At the HSE06 level, the AgLa2Mg4Pt (010) surface (Amm2) (11.0 Å thick layer) shows a calculated band-gap energy of 0.0 eV.

According to HSE06, the (110) surface of Ru4Ir5 (I4/mmm) (11.4 Å film) has a calculated band-gap energy of 0.0 eV.

According to HSE06, the CScSnZr (11-20) surface (P-6m2) (6.7 Å thick layer) has a calculated band-gap energy of 0.0 eV.

According to HSE06, OPb (P63mc) has a calculated band-gap energy of 2.4 eV. As measured, OPb (phase not stated) has a band gap of 2.8 eV.